Relaxed structures from a DFT study of the gas-phase oxidative addition Pt(CH3)2(cod) + H2S → PtH(CH3)2(cod)(SH); cod: 1,5-cyclooctadiene

They can include metastable forms and fragments. Learned potentials proposed many of the starting structures.

A free molecule (10 C, 20 H, 1 Pt and 1 S atoms, singlet), relaxed in ωB97X-D3(BJ):
32
pbc="F F F"
Pt -0.304 -0.6 -0.913
C -2.359 -0.594 -0.398
H -2.854 -1.44 -0.896
H -2.527 -0.703 0.683
H -2.866 0.323 -0.735
C -0.593 -2.631 -1.004
H 0.385 -3.122 -1.091
H -1.1 -2.96 -0.084
H -1.214 -2.915 -1.864
C -0.586 1.718 -0.434
H -1.321 1.983 -1.201
C 0.718 1.59 -0.828
H 0.944 1.707 -1.889
C 1.901 1.589 0.126
H 1.668 2.264 0.963
H 2.755 2.041 -0.397
C 2.344 0.209 0.656
H 3.046 -0.242 -0.058
H 2.904 0.34 1.6
C 1.234 -0.791 0.886
H 1.52 -1.84 0.767
C 0.01 -0.516 1.437
H -0.61 -1.367 1.729
C -0.387 0.844 1.991
H 0.508 1.311 2.426
H -1.074 0.682 2.836
C -1.064 1.813 0.999
H -2.148 1.635 1.003
H -0.927 2.851 1.35
H -0.926 -0.529 -2.319
S 1.737 -0.961 -2.181
H 1.187 -1.689 -3.162

A free molecule (10 C, 20 H, 1 Pt and 1 S atoms, singlet), relaxed in ωB97X-D3(BJ):
32
pbc="F F F"
Pt -0.352 -0.61 -0.659
C -1.239 -0.406 -2.506
H -0.768 0.445 -3.021
H -1.082 -1.308 -3.113
H -2.32 -0.228 -2.42
C -0.747 -2.623 -0.793
H -0.002 -3.091 -1.449
H -0.671 -3.074 0.209
H -1.755 -2.814 -1.185
C -0.76 1.643 -0.158
H -1.477 1.901 -0.944
C 0.566 1.577 -0.508
H 0.824 1.738 -1.556
C 1.719 1.601 0.484
H 1.443 2.259 1.321
H 2.575 2.083 -0.01
C 2.185 0.226 1.008
H 2.944 -0.179 0.325
H 2.685 0.352 1.985
C 1.103 -0.823 1.148
H 1.434 -1.858 1.023
C -0.152 -0.603 1.67
H -0.749 -1.479 1.934
C -0.603 0.73 2.249
H 0.268 1.225 2.702
H -1.296 0.527 3.08
C -1.302 1.679 1.256
H -2.371 1.422 1.207
H -1.249 2.715 1.636
H -1.828 -0.576 -0.113
S 1.754 -0.964 -1.846
H 1.223 -1.491 -2.956
